Simulation summary

formula  space group  system  method  remark  total energy with respect to the I$\bar{4}$2m-ordered phase [meV per atom]
ordered NaIn$_{0.5}$Ga$_{0.5}$Te$_{2}$  #38  -  hybrid DFT (HSE06)  -  6.377
GaHg$_{2}$NaS$_{4}$  #1  -  DFT (r2SCAN)  doubtful: it includes the strain energy of another functional's geometry  25.40
AgLi$_{2}$NaI$_{4}$  #82  -  PET-MAD-S 1.6+D3(BJ) (machine-learned potential)  -  -0.536
SnAg$_{2}$BeTe$_{4}$  #40  -  r2SCAN-L  doubtful: it includes the strain energy of another functional's geometry  17.20
ordered MgSn$_{0.5}$Si$_{0.5}$N$_{2}$  #40  -  revTPSS  doubtful: it includes the strain energy of another functional's geometry  36.35
GaZnCu$_{2}$Te$_{4}$  #40  -  WC  doubtful: it includes the strain energy of another functional's geometry  6.494
CrCu$_{2}$Se$_{4}$  #39  -  r2SCAN+rVV10  doubtful: it includes the strain energy of another functional's geometry  114.5
Ag$_{2}$CuLiCl$_{4}$  #38  -  GFN1-xTB (tight binding)  -  -1.738
TaRb$_{2}$FrTe$_{4}$  #121  I222 ordered phase  sX-LDA  doubtful: it includes the strain energy of another functional's geometry  0.082
SnIn$_{2}$MgAs$_{4}$  #1  -  hybrid DFT (HSE06)  -  6.881
SnIn$_{2}$ZnP$_{4}$  #25  -  vdW-DF2  doubtful: it includes the strain energy of another functional's geometry  20.02
CuAg$_{2}$SbSe$_{4}$  #38  -  hybrid DFT (HSE06)  doubtful: it includes the strain energy of another functional's geometry  93.44
Rb2CdPbTe4  P4/nbm  -  PBEsol+D3(BJ)  doubtful: it includes the strain energy of another functional's geometry  2.053
Cu2MgCl4  Ama2  -  PBEsol0  doubtful: it includes the strain energy of another functional's geometry  20.25
ordered ZnS$_{0.5}$Se$_{0.25}$Te$_{0.25}$  #40  -  hybrid DFT (HSE06)  -  9.812
SnGa$_{2}$MgN$_{4}$  #25  -  r2SCANh  doubtful: it includes the strain energy of another functional's geometry  46.61
ordered Mg$_{0.25}$Hg$_{0.75}$Se  #25  -  TM  doubtful: it includes the strain energy of another functional's geometry  -1.389
Cu$_{3}$AsS$_{4}$  #7  -  DFT (LDA)  doubtful: it includes the strain energy of another functional's geometry  54.22
ordered CaCd$_{0.5}$Zn$_{0.5}$Se$_{2}$  #25  -  MS2  doubtful: it includes the strain energy of another functional's geometry  6.600
ordered InP$_{0.25}$As$_{0.25}$Sb$_{0.5}$  #39  -  DFT-PBEsol  -  -14.09
CuNa$_{2}$SbS$_{4}$  #25  -  PET-OMat-S (machine-learned potential)  -  108.5
Mg2AgAlS4  I-4  -  hybrid DFT (HSE06)  -  15.37
ScCuBe$_{2}$Te$_{4}$  #40  -  hybrid DFT (HSE06)  -  8.978
HgLi$_{2}$Br$_{4}$  #40  -  DFT (LDA)  doubtful: it includes the strain energy of another functional's geometry  16.33
TlHg$_{2}$LiTe$_{4}$  #1  -  PBE0-1/3  doubtful: it includes the strain energy of another functional's geometry  4.142
InAuMg$_{2}$S$_{4}$  #25  -  DFT (r2SCAN)  doubtful: it includes the strain energy of another functional's geometry  44.73
CdAg$_{2}$SiTe$_{4}$  #39  -  DFT (LDA)  doubtful: it includes the strain energy of another functional's geometry  58.80
BeHgGe2As4  Aem2  -  DFT-PBEsol  -  12.21
In$_{2}$CuNaSe$_{4}$  #5  -  SevenNet-0+D3(BJ) (machine-learned potential)  -  2.689
AgCuAl2Se4  Amm2  -  DFT (r2SCAN)  -  10.43
ordered Hg$_{0.75}$Zn$_{0.25}$Te  #7  -  HSEsol  doubtful: it includes the strain energy of another functional's geometry  3.432
HgLi$_{2}$SiSe$_{4}$  #5  -  HISS  doubtful: it includes the strain energy of another functional's geometry  -7.620